Crystal & Space group & Method & Enthalpy of formation [eV atom⁻¹] \\
\hline
Co$_2$Sb$_2$VW & P-4m2 & MACE-MPA-0 (machine-learned potential) & 0.10 \\
NaRbS & F-43m & LDA & -1.18 \\